DFT results

AgTlSe in Pnma, #62, -1.6% biaxial strain in the (010) plane
functional: GGA-PBEsol
elastic strain energy: 1.972 meV per atom
mean in-plane stress σ<sub>∥</sub> (positive = tensile): -0.854 GPa